Calculated properties

Compound	Symmetry	Case	Functional	Calculated Eg [eV]
Ga2NSb	Pmc21, No. 26	under 4 GPa	HSEsol+SOC	0.0